* Tl$_2$Ni$_3$PtS$_6$ (P$\bar{3}$m1, No. 164): r2SCAN shifted to the HSE06 gap refractive index in the long-wavelength limit 3.33, electronic dielectric constant 11.1, refractive index n (λ = 589 nm) 4.56, optical birefringence (λ → ∞) 0.307, birefringence at 589 nm 0.317, direct absorption edge (α = 1 μm⁻¹) 1.98 eV
* Rb$_2$CdThSe$_4$ (P2/m, No. 10): r2SCAN+rVV10 shifted to the HSE06 gap refractive index in the long-wavelength limit 2.36, electronic dielectric constant 5.55, refractive index n (λ = 589 nm) 2.54, optical birefringence (λ → ∞) 0.151, birefringence at 589 nm 0.220, direct absorption edge (α = 1 μm⁻¹) 2.76 eV
* Fr2Cu3SnF12 (R-3m): r2SCAN shifted to the HSE06 gap refractive index in the long-wavelength limit 1.50, electronic dielectric constant 2.24, refractive index n (λ = 589 nm) 1.51, optical birefringence (λ → ∞) 0.066, birefringence at 589 nm 0.074, Abbe value 63
* CaTbMo2O8 (I-4): r2SCAN+U shifted to the HSE06 gap refractive index in the long-wavelength limit 2.22, electronic dielectric constant 4.95, refractive index n (λ = 589 nm) 2.10, optical birefringence (λ → ∞) 0.065, birefringence at 589 nm 0.174, direct absorption edge (α = 1 μm⁻¹) 1.59 eV
* MnSb$_3$(PO$_4$)$_6$ (P1, No. 1): r2SCAN+U shifted to the HSE06 gap refractive index in the long-wavelength limit 1.65, electronic dielectric constant 2.72, refractive index n (λ = 589 nm) 1.67, optical birefringence (λ → ∞) 0.034, birefringence at 589 nm 0.040, Abbe value 49
* YBi$_2$NpO$_8$ (Cmmm, No. 65): r2SCAN shifted to the HSE06 gap refractive index in the long-wavelength limit 2.31, electronic dielectric constant 5.35, refractive index n (λ = 589 nm) 2.52, optical birefringence (λ → ∞) 0.005, birefringence at 589 nm 0.151, direct absorption edge (α = 1 μm⁻¹) 2.46 eV
* Tl2AgCrCl6 (C2/m): r2SCAN+U+rVV10 shifted to the HSE06 gap refractive index in the long-wavelength limit 2.13, electronic dielectric constant 4.52, refractive index n (λ = 589 nm) 2.24, optical birefringence (λ → ∞) 0.018, birefringence at 589 nm 0.026, Abbe value 11
* Li$_{10}$Zn$_3$Ge$_4$O$_{16}$ (P1, No. 1): r2SCAN shifted to the HSE06 gap refractive index in the long-wavelength limit 1.69, electronic dielectric constant 2.85, refractive index n (λ = 589 nm) 1.71, optical birefringence (λ → ∞) 0.017, birefringence at 589 nm 0.018, Abbe value 48